Computed values

(0 0 1) B1 PbTe surface, film 19.3 angstroms in thickness / WC / theoretical direct gap Eg,dir: 0.810 eV; vs experiment: bulk PbTe (rocksalt, Fm-3m): smallest direct gap = 0.32 eV (300 K)
(11-20) trigonal AgInSn surface (space group P3m1), film 6.8 angstroms in thickness / DFT-PBE / DOS near EF (about ±0.2 eV): 0.454 states/eV per atom
tetragonal Ba2WTeO8 (space group I-4) / r2SCANh / theoretical Eg: 4.58 eV
rhombohedral Sb2SSeTe (space group R3m), 2D form, 1-layer slab / r2SCAN+D4 (remark: doubtful) / VBM depth below vacuum: 5.96 eV
CdSiN2 (space group R3m), neutral N vacancy (4-fold site), 28-atom cell, from the pure elements / DFT-PBE / E_form: -0.37 eV
trigonal TiSn3Se8 (space group P-3m1), bismuth substitutional on tin (site 2 of 2), 1 out of 9 / DFT (LDA) / substitution energy: 0.90 eV
(11-20) hexagonal HfTiSbP surface (space group P63mc), film 7.5 angstroms in thickness / DFT-PBE / WF: 4.19 eV
(11-20) trigonal Ga2AlN3 surface (space group P3m1), film 4.7 angstroms in thickness / DFT-PBEsol / surface energy γ: 2.17 J/m^2
(0 1 0) orthorhombic PtNiSi2 surface (space group Pmc21), film 5.8 angstroms in thickness / DFT-PBE (remark: doubtful: it includes the strain energy of another functional's geometry) / surface energy γ: 2.05 J/m^2
monoclinic TiSe2O6 (space group P21/c), tantalum substitutional on titanium, 1 out of 4 / DFT-PBEsol (remark: doubtful) / total spin magnetic moment of the cell: 0.268 μB / largest local spin magnetic moment μ_spin: 0.168 μB
rhombohedral LuScPt2Bi2 (space group R3m) / DFT-r2SCAN (remark: doubtful) / DOS near EF (about ±0.2 eV): 0.042 states/eV per atom
(0 0 1) tetragonal Zr2Ag surface (space group I4/mmm), film 6.0 angstroms in thickness / DFT-PBE (remark: doubtful: it includes the strain energy of another functional's geometry) / surface energy γ: 2.21 J/m^2
FeNbSe4 (space group P-6m2), Co substituting for Fe, 1 in 4 / DFT (LDA) (remark: doubtful: it includes the strain energy of another functional's geometry) / substitution energy: 0.27 eV
orthorhombic GaAl5As6 (space group Pmm2), neutral arsenic monovacancy (site 2 of 4), 24-site supercell, all Δμ = 0 relative to the elemental phases / DFT-PBE / E_form: 3.66 eV
C14 ZrAl2 / DFT-PBE / length of lattice vector a: 5.292 Å / cell parameter along the c axis: 8.779 Å; vs experiment: a = 5.282, c = 8.748 Å (Zn2Mg type)
Hf4Ti4C5 (space group C2/m) / DFT-r2SCAN / DOS near EF (about ±0.4 eV): 0.436 states/eV per atom / E_mix (ref. Hf8C5 and Ti8C5, both R-3m): 35.28 meV per atom